Computed values

monoclinic Mn$_2$P$_2$S$_7$ [C2, no. 5], at 600 kelvin by r2SCAN meta-GGA => lattice thermal conductivity along the a axis 1.1 W/(m·K), κ$_{lat}$ (b axis) 0.95 W/(m·K), κ$_L$,c 1.1 W/(m·K)
monoclinic CuGeO$_3$ [C2/m, no. 12], at 300 kelvin by r2SCAN+rVV10 => median group velocity of heat-carrying phonons along the direction of highest thermal conductivity 2.7 km/s, median lifetime of heat-carrying phonons along the direction of highest thermal conductivity 9.5 ps
monoclinic La$_2$MnO$_6$ [C2/c, no. 15], at 300 kelvin by r2SCAN+U => phononic part of the thermal conductivity 3.0 W/(m·K), isotope-pure lattice thermal conductivity (LTC) 3.0 W/(m·K), phonon thermal conductivity κ$_{ph}$ in grains of size 100 nm 2.4 W/(m·K), phononic thermal diffusivity 1.3 mm²/s, ρc_v 2.30 MJ/(m³ K), heat-capacity-weighted anharmonic linewidth (% of frequency) 3.0
monoclinic BaAl$_2$P$_2$ [P2$_1$/c, no. 14], p-type conduction by HSE06 with spin–orbit coupling => thermopower S with 1e+18 carriers/cm³ at 900 K 689 μV/K, thermopower S with 1e+19 carriers/cm³ at 900 K 491 μV/K, thermopower S with 1e+20 carriers/cm³ at 900 K 293 μV/K, thermopower S with 1e+21 carriers/cm³ at 900 K 106 μV/K